Calculations on a neutral native Sc interstitial (Sc(i)) in orthorhombic Sc3InO2 (Pmmn, No. 59) (24-site supercell, all Δμ = 0 relative to the elemental phases) with MS-PBEl (remark: doubtful: it includes the strain energy of another functional's geometry) yield a ΔEf of 4.0 eV. With r2SCAN+D3(BJ), we obtain for a neutral Pt vacancy (site 1 of 5) in Pt5Se7Te3 (P3m1) (45-atom cell, from the pure elements) (remark: doubtful) a ΔEf of 2.1 eV. Calculations on the (110) surface of Ir4Zn5 (I4/mmm) (22.5 Å film) with r2SCAN+SOC (remark: doubtful: it includes the strain energy of another functional's geometry) yield a specific surface energy of 2.4 J/m². Calculations on the (110) surface of MgSc2Mn (P4/mmm) (8.9 Å film) with GGA-PBEsol yield a specific surface energy of 1.3 J/m².